Pt6NiHf (P4/mmm)
functional: r²SCAN
Hf 5d PDOS at E_F (states/eV/Hf atom): 0.31
Ni 3d PDOS at E_F (states/eV/Ni atom): 1.55
Pt 5d PDOS at E_F (states/eV/Pt atom): 0.88